First-principles data

| formula | space group | method | rms displacement along one axis at 0 K (Ba) [Å] | rms displacement along one axis at 0 K (Re) [Å] | rms displacement along one axis at 0 K (H) [Å] |
|---|---|---|---|---|---|
| barium nonahydridorhenate | Cmcm | r²SCAN | 0.043 | 0.036 | 0.154 |